AuCu(101) slab in I41/amd, 10.3 Å film
functional: HSEsol+SOC
calculated energy band gap: 0.00 eV

Sb2SnTeSe4 in P1
functional: r2SCAN
calculated energy band gap: 1.38 eV

Ti4VGe3(101) slab in I4/mcm, 8.8 Å film
functional: HSE06
calculated energy band gap: 0.00 eV

TiPt4, film, in (001) orientation,, about 14 Å thick (on the ordered crystal's own axes), with Ni for the outermost Pt
functional: r2SCAN
calculated energy band gap: 0.00 eV

MgCdHgTe3 in Cm, (010) surface, 4.6 Å film
functional: HSEsol
calculated energy band gap: 2.67 eV

InSiS3 in C2/m, free-standing 2D crystal, 2 layers
functional: r²SCAN+D3(BJ)
calculated energy band gap: 1.97 eV

BaSrTl4S4 in P2/m
functional: HSE06
calculated energy band gap: 2.09 eV

Y5CuTe4(110) slab in I4/m, 6.7 Å film
functional: r²SCAN+SOC
calculated energy band gap: 0.00 eV